With r2SCAN+rVV10, from the Fermi surface, we obtain for LaCCl (C2/m) an average plasma frequency of 3.43 eV.